Simulation summary

formula; space group; system; theory; result
iron diboride; No. 191; at the lattice parameters of TaB2; GGA-PBEsol; "elastic stiffness c12 105.7 GPa; elastic stiffness c13 10.12 GPa; elastic stiffness c33 121.0 GPa; elastic stiffness c44 9.67 GPa; largest on-site spin moment 2.712 Bohr magnetons; polycrystalline Poisson's ratio ν (Hill average) 0.302"
Rb2CaHgF6; No. 225; -; DFT-LDA; elastic stiffness c12 39.96 GPa